rearranged form of amorphous Al2O3 with F, recoil ejection of AlF2 from the surface, kick along the outward normal to the group AlF2 as a whole with ligands that it shared with its neighbours, which has 4 Al-O and 2 F-Al bonds to the surface and whose Al lies 2.99 Å below the highest atom, 1.11 nm² cell at 0 K, one trajectory after a recoil of 22.45 eV | r2SCAN molecular dynamics (remark: a learned potential made the glass) | instantaneous restoring force experienced by the AlF2 moiety at time 57.02 fs 3.08 eV/Å | instantaneous restoring force experienced by the AlF2 moiety at time 69.46 fs 2.53 eV/Å | instantaneous restoring force experienced by the AlF2 moiety at time 80.54 fs 1.66 eV/Å | instantaneous restoring force experienced by the AlF2 moiety at time 95.97 fs 0.83 eV/Å | instantaneous restoring force experienced by the AlF2 moiety at time 110.27 fs 0.38 eV/Å | instantaneous restoring force experienced by the AlF2 moiety at time 124.94 fs 0.32 eV/Å